First-principles data

According to HSE06 on r2SCAN geometries, sodium interstitial at the Si-core 30-degree Shockley partial in SiC (silicon carbide) in F-43m (Burgers vector 1/6⟨112⟩, line along ⟨110⟩, glide plane (111), core structure: glide set, with its core atoms paired along the line, one defect per 12.3 Å of line) (remark: not checked against measurements) has a most stable charge state at the dislocation core with the Fermi level at mid-gap of 1 e and a most stable charge state in the bulk with the Fermi level at mid-gap of 1 e.
At the r²SCAN level, Os diffusing by the vacancy mechanism in ZrN (zirconium nitride) in Fm-3m (Zr-site substitutional–vacancy pair, vacancy also on the Zr site) (remark: not checked against measurements; a structure wasn't relaxed in its final electronic state; activation energies built on it missed their lab check) shows a migration barrier in all three dimensions of 2.81 eV and a maximum saddle-point energy of the dopant-moving jumps, with the lowest dopant–vacancy pair as zero of 2.81 eV.